Simulation summary

At the r2SCAN+D3(BJ) level, Sn4CdHg3Se8 (space group R3m) shows an energy of formation of -0.25 eV/atom. At the TM level, tetragonal Ba2MgGa7 (space group No. 115) shows a density of states within about 0.4 eV of the Fermi level of 0.302 states/eV per atom. According to GGA-PBEsol, rhombohedral Fe3CoNi (11-20) (space group No. 160) (d_slab = 6.1 Å) (remark: not the ground state) has a mean distance to the nearest neighbour of 2.370 Å, a distance between the film's outermost nuclei of 5.125 Å and a shortest distance between two atoms of 2.296 Å. At the r²SCAN level, tetragonal CePt2RhB (space group No. 123) shows a largest spin moment on one atom of 0.598 μB.